Computed values

Task: estimate the r2SCAN result for the (10-10) HfRh3Ge2 surface (P63/mmc, no. 194) (7.3 Å slab).
Answer: work function Φ 4.70 eV

Q: What does PBEsol give for the (001) surface of ZrTaSi (I4/mmm) (14.6 Å film)?
A: The work function Φ is 3.18 eV.

Task: estimate the HSE06 result for the (100) Rh2InSn surface (I4/mmm, no. 139) (4.4 Å slab).
Answer: work function Φ 4.53 eV

Q: What does mBEEF give for the (001) Pt2Ag surface (P21/m, no. 11) (8.3 Å slab)?
A: The work function Φ is 4.68 eV.

Q: What does r2SCAN+SOC give for the (001) Ag8Al surface (I4/mmm, no. 139) (4.1 Å slab)?
A: The work function Φ is 4.31 eV.

Q: What does r2SCAN+SOC give for the (110) W4Pt5Cu surface (P4/mmm, no. 123) (7.7 Å slab)?
A: The work function Φ is 4.85 eV.

Task: estimate the HSE06 result for the (11-20) Sr2NiCu3Si2 surface (P3m1, no. 156) (10.2 Å slab).
Answer: work function Φ 3.32 eV

Q: What does PBEsol give for the (0001) eta-TiNi3 surface (6.2 Å slab)?
A: The work function Φ is 5.07 eV.

Q: What does r2SCAN give for a 2D form of Ni5SnSe2 (I4/mmm, no. 139) (1 ML)?
A: The work function Φ is 4.85 eV.

Q: What does optB88-vdW give for the (001) surface of Ti3Ga (Pmmn) (10.2 Å film)?
A: The work function Φ is 3.60 eV.

Task: estimate the r2SCAN+SOC result for the (10-10) Rh2Al3 surface (P-3m1, no. 164) (10.8 Å slab).
Answer: work function Φ 4.45 eV

Q: What does optPBE-vdW give for the (110) surface of FePd2Cu (P4/mmm) (5.8 Å film)?
A: The work function Φ is 4.94 eV.

Q: What does HSE06 give for the (010) Sc2Pt4AlSi surface (Amm2, no. 38) (8.8 Å slab)?
A: The work function Φ is 4.12 eV.

Task: estimate the PBEsol result for the (110) Si2C surface (I41/amd, no. 141) (5.7 Å slab).
Answer: work function Φ 5.13 eV

Task: estimate the r2SCAN+rVV10 result for the (10-11) Mo3N2 surface (R-3m, no. 166) (7.3 Å slab).
Answer: work function Φ 4.63 eV

Q: What does r2SCAN+D3(BJ)+SOC give for the (110) Ta2Nb5 surface (I4/mmm, no. 139) (11.6 Å slab)?
A: The work function Φ is 4.69 eV.

Q: What does LDA give for the (0001) Pt3Te8 surface (R-3, no. 148) (7.2 Å slab)?
A: The work function Φ is 4.90 eV.

Q: What does PBEsol give for the (0001) BaPb3 surface (R-3m, no. 166) (14.3 Å slab)?
A: The work function Φ is 3.20 eV.

Task: estimate the PBEsol result for a thin (110)-oriented layer of TiAu2Al (thickness of about 9 Å, with substitution of the outermost Al by In).
Answer: work function Φ 4.45 eV

Q: What does r2SCAN give for a (110) film of YScIrZn (about 10 Å thick)?
A: The work function Φ is 3.37 eV.

Q: What does r2SCAN+SOC give for the (100) surface of LaPdGa2Si (Imm2) (12.5 Å film)?
A: The work function Φ is 3.94 eV.

Q: What does HSE12 give for the (110) YNb2Ru3 surface (P4/mmm, no. 123) (6.7 Å slab)?
A: The work function Φ is 4.14 eV.

Q: What does r2SCAN give for the (110) Zr6C5 surface (C2/m, no. 12) (14.2 Å slab)?
A: The work function Φ is 2.58 eV.

Q: What does r2SCAN give for a thin (100)-oriented layer of Mg4PdAl (thickness of about 10 Å, with substitution of the outermost Mg by In)?
A: The work function Φ is 4.10 eV.

Task: estimate the PBEsol+SOC result for the (110) surface of MoFe2Al (Fm-3m) (10.2 Å film) (remark: not the ground state).
Answer: work function Φ 4.80 eV

Task: estimate the PBEsol result for the (110) Pd8SbSe2 surface (C2/m, no. 12) (7.7 Å slab).
Answer: work function Φ 4.71 eV

Task: estimate the r2SCAN result for the (11-20) Au2Sb surface (P63/mmc, no. 194) (10.4 Å slab).
Answer: work function Φ 4.75 eV

Q: What does r2SCAN+SOC give for the (100) Zr4IrGa surface (I422, no. 97) (16.5 Å slab)?
A: The work function Φ is 3.24 eV.

Q: What does HISS give for the (100) MgLa2Y surface (I-4m2, no. 119) (9.9 Å slab)?
A: The work function Φ is 2.87 eV.

Q: What does r2SCAN give for the (101) Hf4SiP surface (P4/mcc, no. 124) (8.1 Å slab)?
A: The work function Φ is 3.39 eV.

Task: estimate the OFR2 result for the (100) surface of LaTiO3 (C2/m) (13.1 Å film).
Answer: work function Φ 1.65 eV

Q: What does PBEsol give for a thin (001)-oriented layer of Mg2Sc2Zr (approximately 11 Å thick, indexed in the unit cell of the ordered structure)?
A: The work function Φ is 3.12 eV.